formula, symmetry, case, functional, result
IrFe3Hf4, Pmmm, Ir-193 Moessbauer spectrometry, r2SCAN, iridium quadrupole splitting Δ 2.59 mm/s; electric field gradient V_zz at Ir 16.4 ×10²¹ V/m²; Ir quadrupolar asymmetry parameter η_Q 0.37
ordered Hf0.5Zr0.5AuGa, P-6m2, Au-197 Moessbauer spectrometry, r2SCAN, gold quadrupole splitting Δ 0.83 mm/s; electric field gradient V_zz at Au 7.81 ×10²¹ V/m²; Au quadrupolar asymmetry parameter η_Q 0.00